Calculated properties

According to B3LYP-D4/C-PCM with no outer waters, the aqueous species W(OH)3(H2O)3⁺ (distorted octahedral, triplet) has a shortest bond length from W to hydroxide of 1.929 Å, a longest bond length from W to hydroxide of 1.970 Å, a shortest bond length from W to water of 2.156 Å and a longest bond length from W to water of 2.277 Å.